When a neutral H interstitial in HfTaCN (R3m) (28-atom cell) is calculated with DFT (LDA), the maximum displacement of a host atom from its unrelaxed position is 0.136 Å.

When a neutral native S interstitial (Sᵢ) in SnZnCu₂S₂Se₂ (No. 42) (32-atom cell) is calculated with DFT-PBEsol, the maximum displacement of a host atom from its unrelaxed position is 1.104 Å.

When a neutral F interstitial in Zr3Si3N8 (R3) (28-atom cell) is calculated with DFT-PBEsol, the maximum displacement of a host atom from its unrelaxed position is 0.516 Å.

We ran DFT-PBE on a neutral Li interstitial in zinc-blende GeC (F-43m) (54-atom cell) and found that its maximum displacement of a host atom from its unrelaxed position is 0.080 Å.